| formula | system | functional | remark | total electron-impact ionization cross section Q_ion(8 eV) [Å²] | total electron-impact ionization cross section Q_ion(10 eV) [Å²] | total electron-impact ionization cross section Q_ion(12 eV) [Å²] | total electron-impact ionization cross section Q_ion(15 eV) [Å²] | total electron-impact ionization cross section Q_ion(20 eV) [Å²] | total electron-impact ionization cross section Q_ion(30 eV) [Å²] |
|---|---|---|---|---|---|---|---|---|---|
| gaseous TiMe | name: methyltitanium | binary-encounter-Bethe (BEB) theory on G0W0 levels//ωB97X-D3(BJ) | not checked against measurements | 0.464 | 1.32 | 2.22 | 3.62 | 5.54 | 7.73 |